formula	system	functional	remark	result
H-covered Si(111)	reaction GeH2(g) + H* → GeH3* (insertion in a surface bond) at a surface Si atom, 1.15 nm² cell	r2SCAN+rVV10	-	newly formed Ge–Si bond distance in the final state 2.38 Å; newly formed Ge–H bond distance in the final state 1.53 Å
H-precovered Si(001)-(2×1), reaction site excepted, with one Sb atom as the nearest non-bonded top-layer neighbour of like type	reaction Ge2H6(g) → GeH3* + GeH3* (dissociative adsorption) at the two atoms of one dimer (bare Si and bare Si), no H bonded to Sb, surface unit cell of 2.36 nm²	r2SCAN+rVV10	-	r(Ge-Si) of the shorter of the two newly formed bonds in the final state 2.37 Å; length of the longer of the two newly formed Ge–Si bonds in the product 2.38 Å
Si0.5Ge0.5(100)-(2×1) slab with one H adsorbed on each atom of the surface dimers	reaction Si-H* + GeH4 → Si-GeH3* + H2, 1.22 nm² of surface per supercell	r2SCAN+rVV10	one random arrangement of the alloy; other bonds change too	newly formed Ge-Si bond length in the product 2.37 Å